Q: What does r²SCAN give for Co2Si3P (space group P-4m2)?
A: The mean Co Bader volume is 12.2 Å3, the mean Si Bader volume is 11.7 Å3 and the mean P Bader volume is 14.8 Å3.

Q: What does r²SCAN give for orthorhombic VCoNiPt intermetallic (space group Pmmm)?
A: The mean V Bader volume is 9.2 Å3, the mean Co Bader volume is 11.3 Å3, the mean Ni Bader volume is 11.3 Å3 and the mean Pt Bader volume is 17.9 Å3.

Q: What does r²SCAN give for monoclinic Zr3Mn2 intermetallic (space group C2/c)?
A: The mean Zr Bader volume is 18.9 Å3 and the mean Mn Bader volume is 21.4 Å3.

Task: estimate the r²SCAN result for monoclinic Nb4W3 intermetallic (space group Cm).
Answer: mean Nb Bader volume 15.6 Å3 and mean W Bader volume 18.8 Å3

Q: What does r²SCAN give for monoclinic SrGeN2 (space group C2/c)?
A: The mean Sr Bader volume is 16.2 Å3, the mean Ge Bader volume is 9.1 Å3 and the mean N Bader volume is 15.6 Å3.

Task: estimate the r2SCAN+rVV10 result for orthorhombic C6H5CuOS (space group P2_12_12_1).
Answer: mean Cu Bader volume 16.3 Å3, mean H Bader volume 5.3 Å3, mean C Bader volume 10.2 Å3, mean O Bader volume 15.9 Å3 and mean S Bader volume 21.4 Å3

Q: What does r²SCAN give for orthorhombic SrPdZn4 intermetallic (space group Pmma)?
A: The mean Sr Bader volume is 20.7 Å3, the mean Pd Bader volume is 21.6 Å3 and the mean Zn Bader volume is 18.9 Å3.

Task: estimate the r2SCAN+U result for LaNiIrO6 (space group P312).
Answer: mean La Bader volume 19.1 Å3, mean Ni Bader volume 7.5 Å3, mean Ir Bader volume 10.6 Å3 and mean O Bader volume 13.3 Å3

Task: estimate the r²SCAN result for monoclinic La4Mg3Ni2 intermetallic (space group P2/m).
Answer: mean La Bader volume 28.5 Å3, mean Mg Bader volume 26.7 Å3 and mean Ni Bader volume 24.9 Å3

Task: estimate the r²SCAN result for tetragonal RaCe2CoS5 (radium cerium cobalt sulfide) (space group I4/mcm).
Answer: mean Ra Bader volume 29.1 Å3, mean Ce Bader volume 19.6 Å3, mean Co Bader volume 12.7 Å3 and mean S Bader volume 26.9 Å3

Q: What does r²SCAN give for hexagonal Hf3Co2IrGa3 intermetallic (space group P-62m)?
A: The mean Hf Bader volume is 13.7 Å3, the mean Co Bader volume is 17.0 Å3, the mean Ir Bader volume is 21.2 Å3 and the mean Ga Bader volume is 15.0 Å3.

Task: estimate the r2SCAN+rVV10 result for RaCl2 (space group Fm-3m).
Answer: mean Ra Bader volume 30.7 Å3 and mean Cl Bader volume 34.0 Å3

Q: What does r2SCAN+rVV10 give for monoclinic AgTeO4 (space group P2/m)?
A: The mean Ag Bader volume is 14.8 Å3, the mean Te Bader volume is 9.4 Å3 and the mean O Bader volume is 13.6 Å3.

Task: estimate the r²SCAN result for Ti5B2Sb (space group I4/mcm).
Answer: mean Ti Bader volume 11.4 Å3, mean B Bader volume 14.5 Å3 and mean Sb Bader volume 30.6 Å3

Q: What does r²SCAN give for SrMgCu4 (space group F-43m)?
A: The mean Sr Bader volume is 17.0 Å3, the mean Mg Bader volume is 7.7 Å3 and the mean Cu Bader volume is 18.6 Å3.

Task: estimate the r2SCAN+rVV10 result for monoclinic Tl2LaP2S7 (space group C2/m).
Answer: mean Tl Bader volume 31.1 Å3, mean La Bader volume 21.0 Å3, mean P Bader volume 9.9 Å3 and mean S Bader volume 28.4 Å3

Q: What does r²SCAN give for monoclinic Ni4B3 (nickel boride) (space group C2/c)?
A: The mean Ni Bader volume is 9.5 Å3 and the mean B Bader volume is 6.8 Å3.

Task: estimate the r2SCAN+rVV10 result for monoclinic RbCd2InCl6 (rubidium cadmium indium chloride) (space group C2/c).
Answer: mean Rb Bader volume 27.5 Å3, mean Cd Bader volume 18.1 Å3, mean In Bader volume 28.0 Å3 and mean Cl Bader volume 31.8 Å3

Q: What does r²SCAN give for tetragonal barium yttrium tantalate (space group I4/m)?
A: The mean Ba Bader volume is 22.9 Å3, the mean Y Bader volume is 11.9 Å3, the mean Ta Bader volume is 8.9 Å3 and the mean O Bader volume is 14.1 Å3.

Task: estimate the r²SCAN result for orthorhombic BaMgIn intermetallic (space group Imm2).
Answer: mean Ba Bader volume 32.0 Å3, mean Mg Bader volume 17.9 Å3 and mean In Bader volume 51.5 Å3

Q: What does r²SCAN give for hexagonal Sc3Ru3SiP2 (space group P-62m)?
A: The mean Sc Bader volume is 9.8 Å3, the mean Ru Bader volume is 18.6 Å3, the mean Si Bader volume is 11.8 Å3 and the mean P Bader volume is 19.3 Å3.

Task: estimate the r²SCAN result for trigonal K3Sc(BO3)2 (space group P-3m1).
Answer: mean K Bader volume 19.1 Å3, mean Sc Bader volume 8.5 Å3, mean B Bader volume 1.7 Å3 and mean O Bader volume 16.1 Å3

Q: What does r²SCAN give for tetragonal Sc3MgZr2 intermetallic (space group P4/mmm)?
A: The mean Sc Bader volume is 16.0 Å3, the mean Mg Bader volume is 26.9 Å3 and the mean Zr Bader volume is 33.8 Å3.

Task: estimate the r²SCAN result for orthorhombic Ba2SrCrN4 (barium strontium chromium nitride) (space group Pmmn).
Answer: mean Ba Bader volume 25.0 Å3, mean Sr Bader volume 19.2 Å3, mean Cr Bader volume 8.0 Å3 and mean N Bader volume 17.4 Å3

Q: What does r2SCAN+rVV10 give for TaSe2 (space group C2/m)?
A: The mean Ta Bader volume is 13.5 Å3 and the mean Se Bader volume is 26.3 Å3.

Task: estimate the r²SCAN result for tetragonal Ni7SnP2 (nickel tin phosphide) (space group I4/mmm).
Answer: mean Ni Bader volume 11.3 Å3, mean Sn Bader volume 15.2 Å3 and mean P Bader volume 13.1 Å3

Task: estimate the r²SCAN result for KGaSiO4 (space group P31c).
Answer: mean K Bader volume 19.7 Å3, mean Ga Bader volume 8.7 Å3, mean Si Bader volume 2.8 Å3 and mean O Bader volume 17.4 Å3

Task: estimate the r²SCAN result for tetragonal LaAgAl5 intermetallic (space group P4/mmm).
Answer: mean La Bader volume 21.9 Å3, mean Ag Bader volume 30.3 Å3 and mean Al Bader volume 18.1 Å3

Task: estimate the r²SCAN result for YGaSn (space group I41md).
Answer: mean Y Bader volume 18.2 Å3, mean Ga Bader volume 23.9 Å3 and mean Sn Bader volume 30.6 Å3

Task: estimate the r²SCAN result for V2Co4Ni3 (space group C2/m).
Answer: mean V Bader volume 9.2 Å3, mean Co Bader volume 11.5 Å3 and mean Ni Bader volume 11.6 Å3

Q: What does r²SCAN give for tetragonal Y2ScZnN (yttrium scandium zinc nitride) (space group P4/mmm)?
A: The mean Y Bader volume is 17.1 Å3, the mean Sc Bader volume is 13.8 Å3, the mean Zn Bader volume is 36.9 Å3 and the mean N Bader volume is 15.4 Å3.

Task: estimate the r²SCAN result for cubic Zr4Co7Ga6 intermetallic (space group Im-3m).
Answer: mean Zr Bader volume 13.7 Å3, mean Co Bader volume 14.3 Å3 and mean Ga Bader volume 15.7 Å3